Calculated properties

r2SCAN predicts that CrB-type VB [Cmcm] has a colour CIELAB (L*) of 75, a colour CIELAB (a*) of 5, a colour CIELAB (b*) of 1 and a colour CIELAB (C*) of 5.

r2SCAN gives BaPtAl [Pnma] a colour CIELAB (L*) of 79, a colour CIELAB (a*) of -1, a colour CIELAB (b*) of 4 and a colour CIELAB (C*) of 4.

r2SCAN predicts that La4NS3 [I4/mmm] has a colour CIELAB (L*) of 40, a colour CIELAB (a*) of 27, a colour CIELAB (b*) of -14 and a colour CIELAB (C*) of 30.

r2SCAN gives Y3Cu4Ge2 [P-62m] a colour CIELAB (L*) of 74, a colour CIELAB (a*) of -1, a colour CIELAB (b*) of -2 and a colour CIELAB (C*) of 3.